Computed values

Formula	Space group	Case	Method	Remark	Result
zinc-blende GaAs	F-43m	Ga on As's site next to interstitial H, charge 0, spin 1/2, about Cs symmetry, nucleus: As with 4 Ga at 2.43 to 2.46 Å, 3.87 Å from the atom with the most spin	HSE06	the isotropic part lacks core polarization; in a test radical the isotropic part was over 25% off the all-electron value	⁷⁵As principal hyperfine coupling constant of smallest magnitude 15.3 MHz; intermediate-magnitude principal value of the ⁷⁵As hyperfine tensor 18.7 MHz; principal HFCC A(⁷⁵As), greatest in magnitude 87.3 MHz
LuSi	Cmcm	interstitial Lu	RPBE + transition-state theory with r2SCAN vibrations	the same calculation in r2SCAN missed its lab check on diffusion in compounds; its lowest form is Lu on Si's site plus Si interstitial	log10(D_defect,c / cm² s⁻¹) at 300 °C -17.1
gaseous S(OtBu)2	-	name: bis(tert-butoxo)sulfur	binary-encounter-Bethe (BEB) theory on Hartree-Fock orbitals with an ωB97M-V threshold	this method missed its lab check	σ_max (total electron-impact ionization) 26.6 Å²
amorphous In2O3 network	-	reaction In-O + H2 → In-H + H-O of one molecule with one In-O bond, at one 2.11 Å bond picked as typical, with the attacked In bonded to 5 O, and the leaving O to 4 In at angles of 99°, 117° and 126° to the bond	r2SCAN on r2SCAN+rVV10 geometries	not checked against measurements; a learned potential made the glass; other bonds change too; the search is unsure in glasses with a metal	reactant complex energy with respect to the isolated molecule and the empty glass 1.49 eV
cleavage of adsorbed AlI3 to adsorbed AlI2 plus adsorbed I on Al/Ni-terminated NiAl(110) precovered to 2.4 dmap per nm²	-	1.64 nm² cell, dmap: 1-dimethylamino-2-propoxide	harmonic transition-state theory on optB88-vdW//rev-vdW-DF2	the same calculation in rev-vdW-DF2 missed its lab check on clean surfaces' barriers; it may split as it lands; the layer has a lower arrangement that the search missed; the saddle has no imaginary mode on a rigid slab; may be too fast, as any rise to the separated fragments isn't counted	log₁₀ of the forward rate constant kf (s⁻¹) at 200 °C 8.2; log₁₀ of the forward rate constant kf (s⁻¹) at 300 °C 8.9; log₁₀ of the forward rate constant kf (s⁻¹) at 400 °C 9.5
the reactant complex of the gas-phase ligand exchange HfI4 + SiH(CH3)3 → HfHI3 + SiI(CH3)3	-	singlet	r2SCAN-D4//ωB97X-D3(BJ)	not checked against measurements	enthalpy change from the free reactants at 298 K -28.2 kJ mol⁻¹
the reaction AlH3(N(CH3)3)* → AlH3* + N(CH3)3* on Al-terminated RuAl(100) precovered with 2.5 (EtCp) per nm²	-	1.61 nm² cell	r2SCAN+rVV10//rev-vdW-DF2	the same calculation in rev-vdW-DF2 missed its lab check on clean surfaces' barriers; the layer rearranges into a higher form than its reference, and a lower one may exist; the barrier may be too high, as the path starts above the reactants' lowest state; the search may have missed a lower arrangement of the layer; only an estimate, as no saddle converged	intrinsic activation energy of the surface step, from the adsorbed reactant 0.67 eV
Zr(N(CH3)2)3Cp adsorbed on Si-terminated ZrSi2(021) (axes c < a < b)	-	-	optB88-vdW//rev-vdW-DF2	the same calculation in rev-vdW-DF2 missed its lab check	formation energy relative to gas-phase Zr(N(CH3)2)3Cp -1.50 eV; formation energy w.r.t. Zr(s) + CH4(g) + NH3(g) + H2(g) 7.31 eV
outward H migration at the mixed Mo/Si termination of tetragonal MoSi2(110)	-	the most weakly bound atom of an adsorbed layer of 9.3 H atoms/nm² (5 per cell), with the others left on the surface, from its most stable site 2.15 to 4.3 Å deep to that up to 2.15 Å deep	RPBE on rescaled rev-vdW-DF2 geometries	not checked against measurements	overall activation barrier Ea (not ZPE-corrected) 0.43 eV
HfZrO4	Pc	La on Hf's site next to W on Hf's site, polar orthorhombic phase, Hf and Zr in alternate (001) planes, charge -2, spin 3/2, about C1 symmetry, nucleus: Zr with 7 O at 2.05 to 2.31 Å, 3.46 Å from the atom with the most spin	DD-PBE0 on HSE06 geometries	not checked against measurements	quadrupolar coupling constant of ⁹¹Zr -21.5 MHz
α-gallium nitride	-	Mn at the Ga position neighboring a missing N atom (Mn_Ga–v_N), charge +1, spin 2, about Cs symmetry, nucleus: Ga with 3 N at 1.93 to 1.95 Å, 3.26 Å from the atom with the most spin, mean of 2 alike	PBEsol on HSE06 geometries	-	nuclear quadrupole coupling constant (NQCC) of gallium-69 41.2 MHz; spin density integrated over the atom's Voronoi cell 0.035 electrons
gaseous ScPhCl2	-	name: dichloro(phenyl)scandium	binary-encounter-Bethe (BEB) theory on G0W0 levels//ωB97X-D3(BJ)	not checked against measurements	σ_max (total electron-impact ionization) 24.2 Å²; energy of the electron-impact ionisation cross-section maximum 70 eV